DFT results

K5ClI4 [Immm] by r²SCAN → volume 42 Å³ per atom
monoclinic HfSn$_2$S$_5$Se [#8], uniaxial [001] strain of -1.5% by rVV10 → volume 24 Å³ per atom
BeZn2S3 [R3m] by PBEsol → volume 18 Å³ per atom
In4AlAsP4 [R3m] by PBEsol → volume 25 Å³ per atom
cubic calcium hexafluoroplumbate(IV) [#225], P = 8 GPa by r²SCAN → volume 18 Å³ per atom
tetragonal Ga$_4$PN$_2$Sb [#115] by PBEsol → volume 17 Å³ per atom
pyrite-type GeN$_2$, (001) biaxial strain, ε = +1% by r2SCAN+D3(BJ) → volume 9 Å³ per atom
trigonal Hg$_3$SSe$_2$ [#156], P = 8 GPa by HSE06 → volume 25 Å³ per atom